Calculated properties

When magnesium at the iridium position (Mg$_{\mathrm{Ir}}$) in Cu3Au-type NbIr$_3$ (8.33% Mg substitution) is calculated with LDA, the electronic density of states near the Fermi level (within about 0.4 eV) is 0.470 states/eV per atom.
When germanium at the carbon position (Ge$_{\mathrm{C}}$) (site 1 of 2) in ZrTa$_4$C$_3$ [No. 194] (5.56% Ge substitution) is calculated with PBEsol, the electronic density of states near the Fermi level (within about 0.4 eV) is 0.519 states/eV per atom.
When BaSeS [No. 63] is calculated with HSE06+D3, the lattice parameter a is 4.352 Å, the b lattice parameter is 19.35 Å, the length of lattice vector c is 4.344 Å, the density ρ is 4.510 g/cm^3, the mean nearest-neighbour (NN) spacing is 2.571 Å and the average interlayer spacing is 9.674 Å.
We ran PBEsol on Re substituting for Y in AlB2-type YB2 [P6/mmm] (1 in 18) (remark: doubtful) and found that its substitution energy is 0.79 eV.
We ran HSEsol on a sheet of In2Sb4Se4Te5 [Cm] (2 layers) and found that its calculated VBM–CBM gap is 0.57 eV.
When 4Hc-tantalum diselenide [No. 186] is calculated with rev-vdW-DF2, the electronic density of states near the Fermi level (within about 0.4 eV) is 0.672 states/eV per atom.
We ran r2SCAN+rVV10 on a neutral vacancy on the scandium sublattice (V$_{\mathrm{Sc}}$) in ScPt$_2$Zn [No. 139] (supercell size: 32 atoms) and found that its electronic density of states near the Fermi level (within about 0.4 eV) is 0.288 states/eV per atom.
When a neutral native boron interstitial (B$_{\mathrm{i}}$) in RbMgBO$_3$ [No. 198] (supercell size: 24 atoms) is calculated with vdW-DF, the net spin magnetic moment per cell is 1 μB and the maximum spin magnetic moment on a single atom is 0.297 μB.
We ran HSEsol on a 2D slab of SnGeBi$_4$Te$_8$ [No. 10] (1L nanosheet) and found that its calculated VBM–CBM gap is 0.98 eV.
We ran LDA on Pd$_2$AgSb(110) surface [No. 225] (6.8 Å thick layer) (remark: doubtful) and found that its electronic density of states near the Fermi level (within about 0.2 eV) is 0.504 states/eV per atom.
When silver at the gold position (Ag$_{\mathrm{Au}}$) in AuAl [No. 62] (25% Ag substitution) is calculated with rev-vdW-DF2 (remark: doubtful: the cells may differ in a second way, such as a distortion that only some of them made, so their differences needn't come from the stated change), the electronic density of states near the Fermi level (within about 0.4 eV) is 0.236 states/eV per atom.
When a neutral vacancy on the gallium sublattice (V$_{\mathrm{Ga}}$) (site 2 of 4) in La$_2$Au$_3$Ga$_5$ [No. 115] (supercell size: 30 atoms) is calculated with r²SCAN, the electronic density of states near the Fermi level (within about 0.4 eV) is 0.453 states/eV per atom.
When Sc$_3$NO$_3$ [No. 11] is calculated with HSE06, the calculated VBM–CBM gap is 2.45 eV.
When chromium at the antimony position (Cr$_{\mathrm{Sb}}$) in SnSb$_2$Te$_4$ [No. 166] (substitution level 1/8) is calculated with HSE06, the calculated maximum gap around the Fermi energy is 0.349 eV, the calculated gap between the highest occupied and lowest unoccupied levels is 0.349 eV, the net spin magnetic moment per cell is 3 μB and the maximum spin magnetic moment on a single atom is 3.550 μB.
We ran rev-vdW-DF2 on a 2D slab of ZrPtSe$_4$ [No. 12] (1L nanosheet) (remark: doubtful: it includes the strain energy of another functional's geometry) and found that its ΔH$_f$ is -0.76 eV atom⁻¹.
When Sb3Se2 [R-3m] is calculated with HSE06+D3(BJ), the electronic density of states near the Fermi level (within about 0.4 eV) is 0.425 states/eV per atom.
We ran r²SCAN on Ca$_3$MoO$_6$ [No. 148] and found that its mean atomic volume is 13.9 Å³ per atom.
When Fe3Si [Fm-3m] is calculated with PBEsol+DMFT, the largest long-lived d-shell local moment in the paramagnetic state is 2.302 μB and the instantaneous d-shell moment (maximum over sites) is 2.578 μB.
When VMo$_2$(010) surface [No. 63] (19.5 Å thick layer) is calculated with LDA (remark: doubtful: it includes the strain energy of another functional's geometry), the surface energy σ is 3.29 J m⁻².
We ran Stillinger-Weber (force field) on Zn$_5$CdS$_5$Se [No. 3] and found that its bulk elastic modulus is 81 GPa.
When hafnium at the scandium position (Hf$_{\mathrm{Sc}}$) in Sc$_2$NbPt$_9$ [No. 123] (substitution level 1/4) is calculated with PBEsol, the lattice parameter a is 3.958 Å, the length of lattice vector c is 11.88 Å, the avg. dopant–NN distance (12 neighbors) is 2.812 Å and the change in average atomic volume is 0.459 %.
We ran r²SCAN on Ca$_2$MgPt$_4$Si$_3$ [No. 115] and found that its lattice parameter a is 4.187 Å and its length of lattice vector c is 10.25 Å.
We ran HSE06 on Ge substituting for C (next to 3 Si and 1 Ti) in NbTi2Si2C5 [P3m1] (1 in 15) and found that its electronic density of states near the Fermi level (within about 0.4 eV) is 0.245 states/eV per atom.
When AgMnSe$_2$ [No. 164] is calculated with SevenNet-0 (machine-learned potential), the frequency of the lowest Γ-point optical mode (negative values denote imaginary frequencies) is 51.02 cm⁻¹.
When CdBeZnHgTe$_4$ [No. 82] is calculated with HSE06, the ΔH$_f$ is -0.48 eV atom⁻¹.
We ran WC on a neutral vacancy on the antimony sublattice (V$_{\mathrm{Sb}}$) (site 2 of 6) in In$_3$Ga$_4$AsSb$_6$ [No. 1] (supercell size: 28 atoms, reference: pure elements) (remark: doubtful: it includes the strain energy of another functional's geometry) and found that its E$_{form}$ is 2.06 eV.
When zincblende mercury telluride is calculated with r²SCAN, the reflectance R at λ = 589 nm is 38.76 %, the RI at 589 nm is 3.189, the k at 589 nm is 1.812, the RI at 193 nm is 1.512 and the k at 193 nm is 2.263. Measurements on it find a refractive index of 3.7.
We ran r2SCAN+SOC on Pd$_{12}$Ag$_3$Ge [No. 123] and found that its electronic density of states near the Fermi level (within about 0.4 eV) is 0.850 states/eV per atom.
When Ti$_3$Co$_2$(110) surface [No. 123] (6.2 Å thick layer) is calculated with PBEsol (remark: doubtful: two programs disagree under PBEsol), the magnetization M is 0.00 μB per atom.
We ran HSE06 on Fe2RuSn3 [Imma] and found that its electronic density of states near the Fermi level (within about 0.4 eV) is 0.375 states/eV per atom, its spin polarization near the Fermi level is -3.35 % and its maximum spin magnetic moment on a single atom is 2.971 μB.
When the (100) face of Mn2YB2 [No. 139] (5.1 Å film) is calculated with PBEsol, the work function is 4.02 eV.
We ran MS-B86bl on a neutral Ni vacancy (next to 5 Au, 3 In and 3 Ni) in PdNi3Au3In3 [P3m1] (30-atom cell) and found that its electronic density of states near the Fermi level (within about 0.4 eV) is 0.538 states/eV per atom.